First-principles data

Within r2SCAN+U, SnV6O12 (R-3) is found to have a DOS at E_F of 0.25 per eV per atom.